Simulation summary

## 4H-SiC (P63mc) with a substitutional Bi concentration of 1.0×10²¹/cm³ (2.08% of Si lattice sites), periodically repeated neutral dopants, k site coordinated by 4 C, r2SCAN lattice constants of the pristine host, site symmetry 3m, no SOC
TASK on r2SCAN geometries results
remark: not checked against measurements; another form is close in energy, and other methods may prefer it
calculated mean energy of the in-gap dopant band (majority spin, VBM = 0): 2.76 eV
calculated onset of the in-gap majority-spin impurity band (VBM set to zero): 2.29 eV
calculated energy above E_v of the top of the majority-spin impurity band in the band gap: 2.98 eV
in-gap impurity band filling (majority spin): 63 %
Bi character of the majority-spin in-gap impurity band: 31 %
combined contribution of the sites adjacent to the Bi dopant to the spin-majority defect band in the gap: 39 %

## Si(100)-(2×1):F with one F on each dimer atom, etch step (*Si)2(*SiF)Si• + SF6(g) → (*Si)2(*SiF)SiF + SF5(g) (the dangling bond taking F from SF6), 1.18 nm² surface cell
RPBE//r2SCAN+rVV10 results
remark: r2SCAN+rVV10 missed its lab check on barriers; its electronic state is in doubt; semilocal DFT tends to lower or remove radicals' barriers
reverse activation energy from the adsorbed products: 1.72 eV

## amorphous-phase InGaZnO4, O atom (neighbours Ga at 1.94 Å (which has 5 O), In at 2.28 Å (6 O), In at 2.33 Å (5 O), Zn at 2.34 Å (5 O), In at 2.43 Å (6 O)), defect-free quenched configuration #6, spectral broadening 1 eV, measured ZnO peak used as the energy calibration standard
LAK with a full core hole on r2SCAN geometries results
remark: such values missed their lab check; a learned potential made the glass
O K-edge onset energy (σ = 0.25 Mb): 531.83 eV
center of mass of the O K-edge XAS spectrum between 528 and 548 eV: 537.97 eV
O K-edge XAS peak position (1st of 3 peaks): 533.4 eV
O K-edge NEXAFS peak energy (2nd peak out of 3): 534.9 eV
O K-edge absorption peak energy (3rd of 3 peaks): 537.3 eV

## gallium nitride (GaN), interstitial Fe, charge state +2, S = 2, approximately Cs symmetry
DD-PBE0 on HSE06 geometries results
spin population summed over all Fe atoms: 3.36 electrons
spin population summed over all Ga atoms: 0.06 electrons
spin population summed over all N atoms: 0.58 electrons

## (111) face of bare copper, ordered monolayer of the thiol C8H18S (R-SH → RS* + ½ H2, R = octyl), molecular coverage 4.55 nm⁻², 1 per periodic cell
optB88-vdW on rev-vdW-DF2 geometries results
remark: not checked against measurements; noisy by about 0.05 eV
φ (uncoated substrate): 5.09 eV

## fluorinated (111) surface of cubic bixbyite Y2O3, 3.1 F atoms/nm², reaction Y* + F* + Sn(acac)2(g) → Y(acac)* + SnF(acac)(g) at a top Y atom (originally bonded to 3 O and 3 F), 1.94 nm² surface cell
RPBE//r2SCAN+rVV10 results
remark: not checked against measurements; a state may be metastable
ΔE_uptake of the ligand: 0.45 eV

## S substituting for one Pt atom at a depth of 4.0 Å in Si-terminated PtSi(011), crystal axes b, a, c in order of increasing length
rev-vdW-DF2 results
remark: this method missed its lab check on pure metals
energy to replace one platinum atom with sulfur, using gaseous H2S minus H2 as the source and solid platinum as the sink: 2.76 eV

## a-InGaZnO (In:Ga:Zn = 2:2:1), O atom (bonded to 1 In, 2 Ga and 1 Zn at 1.90 to 2.13 Å), undefected host, quenched structure no. 8
HSE06 on r2SCAN geometries results
remark: such values missed their lab check; a learned potential made the glass
C_Q(¹⁷O): 2.19 MHz